DFT results

Li3PTe4 (space group Pmn2_1) was studied in PET-OMat-S (machine-learned potential), where its shear modulus (Hill average) equals 8.38 GPa, its Young's modulus (Hill average) equals 21.96 GPa, its highest zone-centre vibration of the computed cell equals 360.8 cm⁻¹, its Poisson's ratio (Hill average) equals 0.310, its longitudinal speed of sound in a polycrystal equals 2.806 km/s and its transverse speed of sound in a polycrystal equals 1.474 km/s.
Within SevenNet-0 (machine-learned potential), Ni4In6BiSb (space group Amm2) is found to have a shear modulus (Hill average) of 9.73 GPa, a Young's modulus (Hill average) of 28.03 GPa, a highest zone-centre vibration of the computed cell of 176.1 cm⁻¹, an energy of mixing from Ni2In3Bi and Ni2In3Sb in the Fmm2 structure of -5.437 meV/atom, a Poisson's ratio (Hill average) of 0.440 and a longitudinal speed of sound in a polycrystal of 3.210 km/s.
BeHg3TeS3 (space group R3m) was studied in SevenNet-0 (machine-learned potential), where its shear modulus (Hill average) equals 13.52 GPa, its Young's modulus (Hill average) equals 36.66 GPa, its highest zone-centre vibration of the computed cell equals 442.4 cm⁻¹, its energy of mixing from BeHg3Te4 and BeHg3S4 in the P-43m structure equals 14.14 meV/atom, its Poisson's ratio (Hill average) equals 0.355 and its longitudinal speed of sound in a polycrystal equals 2.977 km/s.
Within SevenNet-0+D3(BJ) (machine-learned potential), CdSbO2F (space group P2_1/m) (remark: doubtful: the cell is unstable against strain in DFT) is found to have a shear modulus (Hill average) of 13.24 GPa, a Young's modulus (Hill average) of 36.63 GPa and a Poisson's ratio (Hill average) of 0.383.